DFT results

We ran DFT-PBEsol on ordered Mg<sub>0.5</sub>Zn<sub>0.5</sub>O in P4/mmm and found that its enthalpy of formation is -2.1 eV atom⁻¹.

When Hf3CN2 in Immm is calculated with MACE-MPA-0 (machine-learned potential), the enthalpy of formation is -1.6 eV atom⁻¹.

When Pb<sub>3</sub>ZrHfTiO<sub>9</sub> in Pm is calculated with DFT-PBEsol, the enthalpy of formation is -2.5 eV atom⁻¹.

When CrSi in P2<sub>1</sub>3 is calculated with DFT-r2SCAN, the enthalpy of formation is -0.1 eV atom⁻¹. Measurements on it find a formation enthalpy of -15 kcal/mol, or -0.325 eV/atom (298 K).

When Hf<sub>2</sub>ZrSe<sub>4</sub>Te<sub>2</sub> in C2/m is calculated with DFT-r2SCAN (remark: doubtful: it includes the strain energy of another functional's geometry), the enthalpy of formation is -1.4 eV atom⁻¹.

We ran DFT (LDA) on ordered MoSe<sub>0.5</sub>Te<sub>1.5</sub> in Pm and found that its enthalpy of formation is -0.3 eV atom⁻¹.

We ran DFT-r2SCAN on BaSrHfZrO<sub>6</sub> in C2/c and found that its enthalpy of formation is -3.7 eV atom⁻¹.

We ran SevenNet-0 (machine-learned potential) on Sr4AlTaO8 in C2/m and found that its enthalpy of formation is -3.0 eV atom⁻¹.

When Al<sub>3</sub>InBP<sub>5</sub> in Cm is calculated with DFT-PBE, the enthalpy of formation is -0.4 eV atom⁻¹.

When In<sub>2</sub>GaAs<sub>3</sub> in P3m1 is calculated with DFT-PBEsol, the enthalpy of formation is -0.2 eV atom⁻¹.

We ran DFT-r2SCAN on Pt6GeSi5 in Pm (remark: doubtful: it includes the strain energy of another functional's geometry) and found that its enthalpy of formation is -0.6 eV atom⁻¹.

We ran DFT (LDA) on In<sub>2</sub>Ga<sub>4</sub>As<sub>3</sub>P<sub>3</sub> in Cm (remark: doubtful: it includes the strain energy of another functional's geometry) and found that its enthalpy of formation is -0.3 eV atom⁻¹.

When LaO in Fm-3m is calculated with PBE+D4 (remark: doubtful: it includes the strain energy of another functional's geometry), the enthalpy of formation is -3.0 eV atom⁻¹.

When ordered Ga<sub>0.6</sub>Al<sub>0.4</sub>Sb in Imm2 is calculated with DFT-PBEsol, the enthalpy of formation is -0.1 eV atom⁻¹.

We ran DFT-PBEsol on RuCoSi<sub>2</sub> in P4/mmm and found that its enthalpy of formation is -0.6 eV atom⁻¹.

We ran DFT-PBEsol on ordered Rb<sub>0.5</sub>K<sub>0.5</sub>Ba<sub>3</sub> in P-6m2 and found that its enthalpy of formation is 0.1 eV atom⁻¹.